DFT results

When MgBeTe4 (space group #14) is calculated with PET-OMAD-S (machine-learned potential) (remark: without LO-TO splitting), the highest optical phonon frequency at Γ is 299 cm⁻¹.